rev-vdW-DF2//r2SCAN+rVV10 predicts that the etch step (*N)3SiF + HF(g) + H2O(g) → (*N)2SiF2 + *NH + H2O(g) (HF breaking the Si-N back bond, with H2O as the proton's relay) on F/NH-terminated a-Si₃N₄ (4.3 F/nm², 4.3 NH/nm²) (attack on the 1.77 Å bond of the Si with pre-reaction bonds to F (1.58 Å) and N (1.73, 1.77, 1.80 Å), in a cell of 1.16 nm²) (remark: r2SCAN+rVV10 missed its lab check on barriers; its edge-sharing tetrahedra may be unusually reactive; one patch of a glass that a learned potential made; one site of one small amorphous model; the surface is metastable, as it has a lower form) has a reaction barrier measured from the adsorbed initial state of 1.15 eV, a ΔE‡ measured from the separated reactants of -0.01 eV and an activation energy of the reverse reaction starting from the adsorbed products of 1.04 eV. DFT (r2SCAN) predicts that an O atom (neighbours Ga at 1.94 Å (which has 5 O), In at 2.10 Å (4 O), In at 2.24 Å (6 O), In at 2.27 Å (6 O); 3.38 Å from the defect) at an O vacancy (charge +1; the missing O was bonded to 1 In and 2 Ga; nearest metals Ga at 1.7 Å, In at 1.9 Å, Ga at 2.5 Å, Ga at 3.3 Å and In at 3.4 Å) in amorphous InGaO_x (In/Ga = 1/1) (remark: a learned potential made the glass; this form is never the stable one in HSE06) has a s contribution to the local spin moment in the PAW sphere of 0.003 electrons and a np↑ − np↓ within the atomic PAW sphere of 0.047 electrons. transition-state theory on HSE06-D3(BJ)//r2SCAN+rVV10 with a ωB97M-V cluster correction gives the etch step (*Si)3CH + H2O(g) → (*Si)3C(OH) + H2(g) (H2O replacing H) on 4H-SiC(000-1) slab whose top-layer C atoms are each capped with a single H (0.98 nm² supercell) (remark: r2SCAN+rVV10 missed its lab check on barriers; a lower path may exist; on the hexagonally stacked one of this polytype's two terraces) a log10 of the forward rate per vacant site (s⁻¹) from the gas at a reactant partial pressure of 1 Torr and 25 °C of -74.2, a log10 of the forward rate per vacant site (s⁻¹) from the gas at a reactant partial pressure of 1 Torr and 250 °C of -41.1, a log10 of the forward rate per vacant site (s⁻¹) from the gas at a reactant partial pressure of 1 Torr and 600 °C of -23.3 and a base-10 logarithm of the first-order rate constant in s⁻¹ for reaction of the adsorbed reactant at 25 °C of -68.1. optB88-vdW//rev-vdW-DF2 gives the reaction Al(CH3)2BrCl* → Al(CH3)BrCl* + CH3* on Al/Sc-terminated Al3Sc(111) (remark: the same calculation in rev-vdW-DF2 missed its lab check; only an estimate, as no saddle converged) a forward barrier Ea,fwd, referenced to the adsorbed reactant of 0.61 eV.